formula, symmetry, system, experimental value, method, calculated bandgap energy [eV]
orthorhombic DyNiAl2, Cmcm, -, -, r2SCAN, 0.00
tetragonal Mg4CuGa, I422, "+2.4% (110) biaxial strain, out-of-plane dimension fixed", -, r2SCAN, 0.00
orthorhombic SrPdFeAs2, F222, "under uniaxial strain of +2.4% in the [001] direction, other dimensions fixed", -, PBEsol, 0.00
SiSn, P4122, +3.6% shear strain between [100] and [001], -, HSE12s, 0.21
ScAg2GaS4, P1, -, -, r2SCAN, 2.15
HgZnSe2, Pm, -, -, HSE06, 0.95
Au4Ge, I-42m, on the lattice of Au4Si, -, HSE06, 0.00
Fe7Ga3, C2/m, -, -, r2SCAN+rVV10, 0.00
triclinic PtS2Cl6, P-1, -, -, r2SCAN+D3(BJ), 2.07
monoclinic Pt2AgAuGa4, Pm, +2% equibiaxial strain in (010), -, HISS+SOC, 0.00
monoclinic CdHg3Mg4S2Se6, Cm, "under uniaxial strain of +2% in the [010] direction, other dimensions fixed", -, HSE06, 1.13
orthorhombic K4Cu2AsSb, Amm2, uniaxial strain ∥ [100]: -3%, -, revTPSS, 1.14
tetragonal WRh4Al3, I4/mmm, -, -, HSE06, 0.00
monoclinic ordered As2Te1.5S1.5, Cm, -1.2% equibiaxial strain in (001), -, r2SCAN+D4, 0.88
orthorhombic HMnOI, Pmc2_1, -, -, DSH, 2.67
tetragonal W8Pt, I4/mmm, at a pressure of 4 GPa, -, LAK, 0.00
cubic Y6LuGaO, F-43m, -, -, PBEsol, 0.00
trigonal ZnGa2S4 (zinc thiogallate), P-3m1, -, -, B1WC, 1.72
cubic Be5Fe, F-43m, FM spin arrangement, -, N12-SX, 0.00
Sn6Te5Se, C2/m, -, -, PBEsol, 0.00
rhombohedral ordered ErTe0.5S0.5, R-3m, -, -, HSE06, 0.00
monoclinic TiSi2O6, C2, -, -, HSEsol, 6.01
tetragonal SnSe (tin selenide), I4/mmm, -, "SnSe (orthorhombic distorted rock salt): band gap 0.9 eV (300 K, indirect)", WC, 0.00
tetragonal Pt4Ag3Sn, I4/mmm, +2.4% equibiaxial strain in (110), -, SG4, 0.00